First-principles data

At the r2SCAN+U shifted to the HSE06 gap level, monoclinic K2FeH3P2O8F2 [P21, no. 4] shows a threshold energy for direct absorption of 1 per micrometer of 4.36 eV, a theoretical onset energy in excess of the band gap Eg of 0.14 eV, a threshold energy for direct absorption of 10 per micrometer of 4.97 eV, a direct-transition absorption coefficient α(589 nm) of 0.00 per μm and an ideal solar cell efficiency for a 0.5 μm thick absorber with direct absorption only of 0.0 %.

At the DFT (r2SCAN) level, tetragonal yttrium iridium aluminum silicide (Y2Ir3AlSi4) [P-4m2, no. 115] shows an E_f of -0.99 eV per atom.

At the DFT (r2SCAN) level, monoclinic barium palladium oxide (Ba12Pd5O2) [C2/m, no. 12] shows a plasma frequency of 1.51 eV, a r.m.s. Fermi speed of 2.98 ×10⁵ m/s, a ρλ of 68.5 ×10⁻¹⁶ Ω m², a lowest plasma frequency ωp of 1.02 eV, a largest intraband plasma frequency of 1.82 eV and a ρλ product along the best axis of 48.7 ×10⁻¹⁶ Ω m².

At the DFT (r2SCAN) level, cubic VMn2Co intermetallic [Fm-3m, no. 225] shows a modulus of elasticity in shear of 75.7 GPa, an E of 193 GPa, a lateral contraction ratio ν of 0.28, a calculated density of 7.31 g cm⁻³, a bulk modulus B of 145 GPa and a universal elastic anisotropy (AU) of 0.12.

According to DFT (r2SCAN), cubic zirconium germanide (ZrGe) [Fm-3m, no. 225] has a bare Drude plasma energy of 2.71 eV, an energy of the lowest plasmon mode of 7.27 eV, an opaque-surface solar absorptance α_sol of 47 %, a T_lum (film thickness 10 nm) of 25 % and a ⟨ε2^inter⟩ (800–2500 nm) of 30.

At the DFT (r2SCAN) level, Na6HgF12 [R-3] shows a spontaneous magnetization of 0.18 T and a Fermi-level spin polarization of -100 %.

At the DFT (r2SCAN) level, Y3Pt2Ga9 [Immm] shows an occupation n_4p per Ga atom of 2.2 and a normalized first moment of the occupied Ga 4p projected density of states about EF of -3.70 eV.

According to DFT (r2SCAN), SrMg2Au2 [I4/mmm] has an atomic volume of 23.6 A^3/atom.

According to r2SCAN+rVV10, rhombohedral C60 polymer (C) has an E_f of 0.44 eV per atom. As measured, C (diamond, Fd-3m) has a formation enthalpy of 1.897 kJ/mol (298 K, relative to graphite).

At the DFT (r2SCAN) level, Mg2Zn2In [P4/mbm] shows a real part of the dielectric constant at a wavelength of 633 nm of -29 and an optical dielectric constant (imaginary part, 633 nm) of 17.

At the DFT (r2SCAN) level, orthorhombic PdAl7 intermetallic [Cmcm, no. 63] shows a volume-specific absorption cross-section σ_abs/V of a small sphere in H₂O (400–700 nm) of 4.3 μm²/μm³ and a volume-specific absorption cross-section σ_abs/V of a small sphere in H₂O (700–1350 nm) of 1.0 μm²/μm³.

According to DFT (r2SCAN), monoclinic HgAgPS3 [Cc, no. 9] has an E_f of -0.20 eV per atom.

According to DFT (r2SCAN), hexagonal lanthanum aluminum vanadium selenide (La3AlVSe7) [P63, no. 173] has an avg. spin mag. moment per V (own + induced) of 2.88 μ_B.

At the DFT (r2SCAN) level, AgAu14Bi [P4/mmm] shows a plasma frequency of 5.73 eV, a r.m.s. Fermi speed of 9.05 ×10⁵ m/s, a ρλ of 14.3 ×10⁻¹⁶ Ω m², a lowest plasma frequency ωp of 5.35 eV, a largest intraband plasma frequency of 5.91 eV and a ρλ product along the best axis of 13.7 ×10⁻¹⁶ Ω m².

According to DFT (r2SCAN), monoclinic RhPd3Sn4 intermetallic [Pm, no. 6] has a second-order elastic constant C44 of 53.3 GPa, a second-order elastic constant C55 of 75.3 GPa, a second-order elastic constant C66 of 83.9 GPa, a second-order elastic constant C15 of 0.5 GPa, a second-order elastic constant C25 of -2.3 GPa and a second-order elastic constant C35 of 1.6 GPa.

According to DFT (r2SCAN), cubic InSrBaSbO6 [F-43m, no. 216] has a band gap pressure coefficient of 79.7 meV/GPa, a theoretical derivative of the band gap with respect to ln V of -12.2 eV, a theoretical direct-gap volume deformation potential aV of -12.2 eV and a bulk modulus B of 153 GPa.

According to r2SCAN+rVV10, orthorhombic potassium lithium indium phosphide (K2LiInP2) [Ibam, no. 72] has a mean Bader atomic volume of potassium of 22.6 Å^3, a mean Bader atomic volume of lithium of 3.9 Å^3, a mean Bader atomic volume of indium of 19.9 Å^3 and a mean Bader atomic volume of phosphorus of 39.8 Å^3.

According to DFT (r2SCAN), monoclinic CdK2P2O6 [C2/m, no. 12] has a c-axis hole mass mh,c of 0.51 mₑ, a mh* along b of 1.3 mₑ and an effective hole mass mh along the reciprocal axis a* of 15 mₑ.

At the r2SCAN+rVV10 level, tetragonal lanthanum bismuth arsenide (La8Bi5As) [I-4, no. 82] shows an absolute value of the spin moment μS at the La site (SOC included) of 0.20 μ_B and a total spin magnetic moment with spin-orbit coupling of 3.92 μB per formula unit.

At the r2SCAN shifted to the HSE06 gap level, cubic promethium rhodium telluride (PmRhTe) [F-43m, no. 216] (remark: 4f levels left out) shows a n∞ of 3.73, a high-frequency dielectric constant ε∞ of 13.9, a real refractive index (589 nm) of 4.31, a threshold energy for direct absorption of 1 per micrometer of 1.25 eV, a theoretical onset energy in excess of the band gap Eg of 0.06 eV and a threshold energy for direct absorption of 10 per micrometer of 1.63 eV.

According to hybrid DFT (HSE06), tetragonal barium hafnium oxide (Ba4Hf3O10) [I4/mmm, no. 139] has a theoretical direct band gap of 5.30 eV, a theoretical fundamental gap including spin–orbit effects of 5.16 eV and a theoretical minimum direct band gap with spin-orbit coupling of 5.21 eV.

According to r2SCAN+rVV10, SnCl4·5H2O [C2/c] has an occupation n_5s per Sn atom of 0.9, an occupied Sn 5s band centre relative to the VBM of -7.62 eV, an occupation n_5p per Sn atom of 1.1, an occupied Sn 5p band centre relative to the VBM of -3.26 eV, an occupation n_2p per O atom of 5.0 and an occupied O 2p band centre relative to the VBM of -3.75 eV.

At the hybrid DFT (HSE06) level, cubic lithium uranium nitride (Li3UN3) [Pm-3m, no. 221] shows a theoretical direct band gap of 1.01 eV, a theoretical fundamental gap including spin–orbit effects of 1.00 eV and a theoretical minimum direct band gap with spin-orbit coupling of 1.00 eV.

According to DFT (r2SCAN), tetragonal strontium iron arsenide (SrFe2As2) [I4/mmm, no. 139] has a plasma frequency of 0.98 eV, a r.m.s. Fermi speed of 2.93 ×10⁵ m/s, a ρλ of 160 ×10⁻¹⁶ Ω m², a lowest plasma frequency ωp of 0.96 eV, a largest intraband plasma frequency of 1.01 eV and a ρλ product along the best axis of 149 ×10⁻¹⁶ Ω m². In the lab, it shows a plasma energy of 1.5 eV (single crystal, in the basal plane, low-frequency Drude component, above the spin density wave transition, approximate, optical reflectance).